Simulation summary

InGaZnO4 (amorphous, low density, 5.24 g/cm³), Zn atom (neighbours O at 1.97, 2.02, 2.04 and 2.09 Å; H at 1.74 Å; nearest metal In at 2.99 Å; 1.74 Å from the defect) at interstitial H (charge 0; as H on metal; nearest metals Zn at 1.7 Å, Zn at 2.3 Å, Zn at 2.9 Å, Ga at 3.1 Å and In at 3.4 Å) / r2SCAN (remark: a learned potential made the glass; this form is never the stable one in HSE06) / local s spin magnetization inside the PAW sphere 0.000 electrons / on-site p spin magnetisation within the PAW radius 0.011 electrons / local d spin magnetization in the PAW sphere 0.075 electrons